Computed values

* MnNi2 (space group I4/mmm): DFT (PBE) net spin moment 1.5 μB per atom
* CoPt, (11-20) thin film, about 8 Å thick ({110} on the underlying cubic axes), with Ir for the outermost Co: DFT (PBEsol) net spin moment 0.9 μB per atom
* MnSe (space group P63/mmc), (10-10) surface, 9.8 Å film: DFT (PBE) (remark: not the ground state) net spin moment 2.1 μB per atom
* monoclinic CoNi6 (space group C2/m, monoclinic): DFT (r2SCAN) net spin moment 0.9 μB per atom
* CsCl-type SiCo (space group Pm-3m): DFT (PBEsol) net spin moment 0.3 μB per atom
* Fe3Ni5B4 (space group Pm): DFT (LDA) net spin moment 0.5 μB per atom
* orthorhombic CrO4Pb (space group Cmmm, orthorhombic): vdW-DF-cx net spin moment 0.3 μB per atom
* tetragonal BCo2 (space group I4/mcm, tetragonal), (1 0 1) facet, 6.4 Å film: DFT (LDA) net spin moment 0.6 μB per atom
* L12 MnPt3, (1 1 1) facet, 4.5 Å film: RPBE net spin moment 1.2 μB per atom
* monoclinic As2BaMoO8 (space group C2/m, monoclinic): PW91 net spin moment 0.1 μB per atom
* orthorhombic Mn3S2Se (space group Immm, orthorhombic), (0 1 0) facet, 7.3 Å film: DFT (LDA) net spin moment 1.7 μB per atom
* tetragonal Al2CuMn (space group P4/mmm, tetragonal), (1 1 0) facet, 4.0 Å film: DFT (LDA) net spin moment 0.8 μB per atom
* orthorhombic Co2Fe3NiSn6 (space group Cmmm, orthorhombic): DFT (PBE) net spin moment 0.5 μB per atom
* alpha-Fe, (1 1 0) facet, 7.9 Å film: DFT (PBEsol) net spin moment 2.3 μB per atom
* hexagonal CoRh (space group P63/mmc, hexagonal): WC net spin moment 1.1 μB per atom
* rhombohedral Cl6FeSc (space group R3, rhombohedral), 2D form, 2 layers: DFT (LDA) net spin moment 0.6 μB per atom
* monoclinic S3SeSnV (space group P21/m, monoclinic), 2D form, 2 layers: hybrid DFT (HSE06) net spin moment 0.2 μB per atom
* CsCl-type AlFe, (1 1 0) facet, 8.3 Å film: DFT (LDA) net spin moment 0.6 μB per atom
* ZrVS4 (space group Pc): DFT (LDA) net spin moment 0.2 μB per atom
* Nd2SbO2 (space group I4/mmm), (101) surface, 3.8 Å film: DFT (PBE) net spin moment 1.2 μB per atom
* NiAs-type CrSb, (10-10) facet, 10.4 Å film: DFT (PBE) net spin moment 1.5 μB per atom
* LuCrO3 (space group Pnma), (100) surface, 8.2 Å film: DFT (PBEsol) (remark: not the ground state) net spin moment 0.6 μB per atom
* monoclinic Te4TiV (space group P2/m, monoclinic): PBE+D3(BJ) net spin moment 0.2 μB per atom
* orthorhombic AlCo2Ir (space group Immm, orthorhombic): PW91 net spin moment 0.9 μB per atom
* monoclinic Se4SnV (space group C2/m, monoclinic), 2D form, 2 layers: r²SCAN+rVV10 net spin moment 0.2 μB per atom
* L10 CoNi, (1 1 0) facet, 5.1 Å film: DFT (r2SCAN) net spin moment 1.3 μB per atom
* monoclinic ordered CoGe0.25Si0.75 (space group Pm, monoclinic): DFT (LDA) net spin moment 0.0 μB per atom
* orthorhombic CoFe (space group Cmmm, orthorhombic), (1 0 0) facet, 6.9 Å film: LDA (VWN) net spin moment 2.2 μB per atom
* FeB-type MnB (space group Pnma), (001) surface, 6.2 Å film: DFT (LDA) net spin moment 0.9 μB per atom
* orthorhombic CoFe3 (space group Pmma, orthorhombic), (1 0 0) facet, 4.0 Å film: DFT (PBEsol) net spin moment 2.4 μB per atom
* orthorhombic Co2Fe3Ni (space group Cmmm, orthorhombic), (0 1 0) facet, 11.7 Å film: DFT (PBE) net spin moment 2.1 μB per atom
* Ni2Pt, (110) thin film, about 8 Å thick ({100} on the underlying cubic axes), with Pd for the outermost Pt: DFT (LDA) net spin moment 0.5 μB per atom